## C9H14BrN (No. 4)
r²SCAN+rVV10 results
cell volume per atom: 9.5 Å³/atom